{"formula": "theta-aluminum oxide", "case": "Mo_Al (6-fold site), 1 out of 12", "xc": "PBEsol+DMFT", "largest local d moment surviving at long times in the paramagnet [Bohr magnetons]": 2.814, "largest instantaneous d-shell moment m_inst [Bohr magnetons]": 2.966}
{"formula": "Mg2Sc2Ag3", "sg": "R-3m", "case": "W substituting for Sc, 1 in 8", "xc": "DFT-PBEsol", "N(E) within ~0.4 eV of EF [states/eV per atom]": 0.664}
{"formula": "SrGeF(11-20) slab", "sg": "#166", "case": "slab thickness = 6.1 Å", "xc": "DFT-PBEsol", "remark": "doubtful", "workfunction [eV]": 3.01}
{"formula": "SrRu2O6", "sg": "P-31m", "xc": "PBEsol+DMFT", "largest local d moment surviving at long times in the paramagnet [Bohr magnetons]": 0.790, "largest instantaneous d-shell moment m_inst [Bohr magnetons]": 1.860}
{"formula": "NbPd8(100) slab", "sg": "#139", "case": "slab thickness = 12.4 Å", "xc": "DFT-HSE06", "remark": "doubtful: it includes the strain energy of another functional's geometry", "surface energy per unit area [J m⁻²]": 1.78}
{"formula": "RbSbTe2", "sg": "R3m", "case": "(11-20) surface, 8.9 Å film", "xc": "GW (G₀W₀@PBEsol)", "computed band-gap energy [eV]": 2.21}
{"formula": "Ir6NiGa5", "case": "(001) film, about 13 Å thick ({110} on the underlying cubic axes), with Cd for the outermost Ga", "xc": "DFT-HSE06", "remark": "doubtful", "workfunction [eV]": 4.72}
{"formula": "G-phase Ti6Ni7Al16", "case": "V_Ni× (site 1 of 2), relative to the pure elements, supercell of 29 atoms", "xc": "DFT-HSE06", "remark": "doubtful: it includes the strain energy of another functional's geometry", "formation energy [eV]": 1.92}
{"formula": "VSe2 (vanadium diselenide)", "sg": "#160", "xc": "rVV10", "total magnetic moment per atom [μB/atom]": 0.31}
{"formula": "HfFe6Ge4Si2", "sg": "P6/mmm", "xc": "DFT-r2SCAN", "remark": "doubtful: this method may have relaxed the cell to another structure than the given one", "N(E) within ~0.4 eV of EF [states/eV per atom]": 0.461, "maximum site-projected spin moment [Bohr magnetons]": 2.356}
{"formula": "V3Mo2Rh", "sg": "P4/mmm", "case": "(101) surface, 11.5 Å film", "xc": "DFT-PBEsol", "surface energy per unit area [J m⁻²]": 3.05}
{"formula": "NbW2MoSe8", "sg": "Cm", "case": "neutral Se vacancy (site 7 of 8), 24-atom cell", "xc": "optB88-vdW", "N(E) within ~0.4 eV of EF [states/eV per atom]": 0.172}
{"formula": "ScCu6O8", "sg": "#225", "case": "Cu_i×, relative to the pure elements, supercell of 60 atoms", "xc": "DFT (LDA)", "remark": "doubtful: it includes the strain energy of another functional's geometry", "formation energy [eV]": 1.95}
{"formula": "Zr3Au2In", "sg": "P4/mmm", "xc": "DFT-r2SCAN", "N(E) within ~0.4 eV of EF [states/eV per atom]": 0.859}
{"formula": "TaCrB4", "sg": "P6/mmm", "case": "(11-20) surface, 9.2 Å film", "xc": "DFT-PBEsol", "computed band-gap energy [eV]": 0.00}
{"formula": "ScCl2Br", "sg": "#12", "xc": "rev-vdW-DF2", "B0 [GPa]": 17}
{"formula": "BaCu2In", "sg": "#194", "xc": "DFT-r2SCAN", "volume [A^3/atom]": 25.2}
{"formula": "Sr2Cu4GeAs3", "sg": "C222", "case": "Hf substituting for Sr, 1 in 6", "xc": "WC", "N(E) within ~0.4 eV of EF [states/eV per atom]": 0.234}
{"formula": "Mg4PdAu2(0001) slab", "sg": "#166", "case": "slab thickness = 21.9 Å", "xc": "DFT-r2SCAN", "surface energy per unit area [J m⁻²]": 0.87}
{"formula": "CuPd5In2SnSb", "sg": "#6", "xc": "DFT-PBEsol", "formation energy per atom [eV atom⁻¹]": -0.37}
{"formula": "Y4Ag2InGa", "sg": "#166", "xc": "r²SCAN+SOC", "N(E) within ~0.4 eV of EF [states/eV per atom]": 0.646}
{"formula": "Mn2Ge", "sg": "#139", "xc": "DFT-HSE06", "total magnetic moment per atom [μB/atom]": 2.65}
{"formula": "La2Ru2Cd", "sg": "#71", "xc": "DFT-r2SCAN", "lattice constant a [Å]": 4.674, "lattice parameter b [Å]": 5.847, "unit cell dimension c [Å]": 8.460, "ρ_calc [g/cm^3]": 8.509, "average nearest-neighbor distance ⟨dNN⟩ [Å]": 2.772, "average distance d_avg from Cd to the 4 nearest atoms [Å]": 2.858}
{"formula": "Rb2PdF2Cl2", "sg": "Pmm2", "case": "neutral Cl interstitial, 28-atom cell", "xc": "DFT-r2SCAN", "maximum host-atom displacement [Å]": 0.175}